Calculations on Ag₂SbInTe₄ (C2) with DFT-HSE06 yield a ΔEf of -0.19 eV per atom.